When CuAu-ordered Ga2AsP [P-4m2] is calculated with HSE06 hybrid DFT, the net magnetic moment is 0.00 μB/atom.
We ran r2SCAN meta-GGA on GdScRuB6 [Pbam] (remark: the magnetic order is undecided) and found that its net magnetic moment is 0.00 μB/atom.
We ran r²SCAN+rVV10 on Ba2PtIn2As3 [P-6m2] and found that its net magnetic moment is 0.00 μB/atom.
When Co2Al3 [I4/mmm] is calculated with r2SCAN meta-GGA (remark: the magnetic order is undecided), the net magnetic moment is 0.00 μB/atom.
When HfZrCu [I4mm] is calculated with r2SCAN meta-GGA, the net magnetic moment is 0.00 μB/atom.
When CsNbO2F2 [Amm2] is calculated with r2SCAN meta-GGA, the net magnetic moment is 0.00 μB/atom.
When Mg5Bi2Sb8 [I4122] is calculated with r²SCAN+rVV10, the net magnetic moment is 0.00 μB/atom.
When MgAu2O4 [C2/c] is calculated with r2SCAN meta-GGA, the net magnetic moment is 0.00 μB/atom.
When BeGeP2 [Pna21] is calculated with r2SCAN meta-GGA, the net magnetic moment is 0.00 μB/atom.
We ran DFT (PBEsol) on CaMg [Pm-3m] and found that its net magnetic moment is 0.00 μB/atom.
When K2FeO4 [Pnma] is calculated with r²SCAN+U (remark: the magnetic order is undecided), the net magnetic moment is 0.00 μB/atom.
We ran r²SCAN+D4 on TeSe [P3221] and found that its net magnetic moment is 0.00 μB/atom.
When Sr2CeHfO6 [P21/c] is calculated with r2SCAN meta-GGA, the net magnetic moment is 0.00 μB/atom.
When In2Sb2Te5 [P-3m1] is calculated with r²SCAN+rVV10, the net magnetic moment is 0.00 μB/atom.
When baddeleyite-type NbON [P21/c] is calculated with HSE06 hybrid DFT, the net magnetic moment is 0.00 μB/atom.
We ran r2SCAN meta-GGA on BeCO3 [R-3c] and found that its net magnetic moment is 0.00 μB/atom.
We ran r2SCAN meta-GGA on Zn2HfTiN4 [P3m1] and found that its net magnetic moment is 0.00 μB/atom.
When BaSr2Ti2GeO9 [P4/mmm] is calculated with r²SCAN+rVV10, the net magnetic moment is 0.00 μB/atom.
When SrNiCuP2 [I-4m2] is calculated with r2SCAN meta-GGA, the net magnetic moment is 0.00 μB/atom.
We ran HSE06 hybrid DFT on Be2BPN4 [Pmn21] and found that its net magnetic moment is 0.00 μB/atom.
We ran r2SCAN meta-GGA on Y2ThRu6 [C2/m] (remark: the magnetic order is undecided) and found that its net magnetic moment is 0.01 μB/atom.
We ran DFT (PBEsol) on Zn4B6O13 [I-43m] and found that its net magnetic moment is 0.00 μB/atom.
We ran r2SCAN meta-GGA on TiVTc2 [P4/mmm] and found that its net magnetic moment is 0.00 μB/atom.
We ran r²SCANh on Ag2MgSiS4 [I-4] and found that its net magnetic moment is 0.00 μB/atom.